complex of In(CH$_3$)Cl$_2$ with Ga(CH$_3$)$_2$Cl formed when InCl$_3$ and Ga(CH$_3$)$_3$ exchange ligands in the gas phase, calculated as a singlet | ωB97X-D3(BJ) | length of the In–Cl bond that is cleaved in the reaction 2.50 Å | In-Cl Mayer bond order (bond broken by the reaction) 0.53 | length of the Ga–C bond that is cleaved in the reaction 4.45 Å | Ga-C Mayer bond order (bond broken by the reaction) 0.00 | indium–carbon distance for the bond that the reaction forms 2.12 Å | In–C Mayer BO (bond made in the reaction) 1.09